Simulation summary

According to r²SCAN on HSE06 geometries, a complex of sulfur substituting for oxygen and calcium substituting for hafnium (S_O–Ca_Hf) in monoclinic HfO2 in P21/c, no. 14 (charge +1, spin 1/2, on the O site with 3 Hf at a mean 2.08 Å, about C1 symmetry, nucleus: Hf with 6 O at 2.02 to 2.20 Å and 1 S at 2.50 Å, 2.5 Å from the atom with the most spin) (remark: this charge is never the stable one) has a Voronoi spin population of the atom of -0.001 electrons.